Ca$_{2}$RuRh$_{3}$Si$_{4}$ (P$\bar{4}$m2), Rh$_{\mathrm{i}}^{0}$, 30-atom simulation cell; HSE06; N(E) within ~0.4 eV of E$_{F}$ 0.294 states/eV per atom
Co$_{3}$PtPd$_{2}$ (P3m1), Zn$_{\mathrm{Pd}}$ (site 1 of 2), doped with 12.5% zinc; HSE06 (remark: doubtful: the cells may be in different spin or electronic states, so their differences needn't come from the stated change); N(E) within ~0.4 eV of E$_{F}$ 0.321 states/eV per atom; spin polarization near the Fermi level -10.10 %; total magnetization of the cell 28.52 μ_B; maximum spin magnetic moment on a single atom 2.380 μ_B
LaYRuPd (F$\bar{4}$3m), Co$_{\mathrm{Ru}}$, 1/8 substitution; r²SCAN+rVV10; N(E) within ~0.4 eV of E$_{F}$ 0.499 states/eV per atom
GdLa3O (Cmmm); HSE06; N(E) within ~0.4 eV of E$_{F}$ 0.692 states/eV per atom; maximum spin magnetic moment on a single atom 7.813 μ_B
Zr$_{3}$AlS (Cmcm), S$_{\mathrm{i}}^{0}$, 30-atom simulation cell; r2SCAN; N(E) within ~0.4 eV of E$_{F}$ 0.535 states/eV per atom
Y2CuGeBi (P63/mmc), neutral Y vacancy, 30-atom cell; TASK; N(E) within ~0.4 eV of E$_{F}$ 0.312 states/eV per atom
W2NbTiN4 (Amm2), neutral nitrogen interstitial (N_i), 24-atom host supercell; MS-PBEl; N(E) within ~0.4 eV of E$_{F}$ 0.227 states/eV per atom
CaIrAl$_{4}$Si$_{2}$ (P4/mmm), Pb$_{\mathrm{Si}}$, 1/8 substitution; HSE06; N(E) within ~0.4 eV of E$_{F}$ 0.171 states/eV per atom
BaCaLa$_{2}$Rh (P4/mmm); PBEsol; N(E) within ~0.4 eV of E$_{F}$ 1.138 states/eV per atom
V$_{5}$B$_{2}$C (I4/mcm), Ti$_{\mathrm{V}}$ (8-fold site), doped with 10% titanium; r2SCAN; N(E) within ~0.4 eV of E$_{F}$ 0.522 states/eV per atom
filled beta-Mn-type Mo$_{3}$Ni$_{2}$N, C$_{\mathrm{i}}^{0}$, 24-atom simulation cell; PBEsol (remark: doubtful: the average over energy may be far from the value at the Fermi level itself, and can even change the other way); N(E) within ~0.4 eV of E$_{F}$ 0.563 states/eV per atom
L10 NiFe, Ge$_{\mathrm{Ni}}$, doped with 12.5% germanium; PBEsol; N(E) within ~0.4 eV of E$_{F}$ 0.851 states/eV per atom; spin polarization near the Fermi level -29.51 %; total magnetization of the cell 23.43 μ_B; maximum spin magnetic moment on a single atom 2.473 μ_B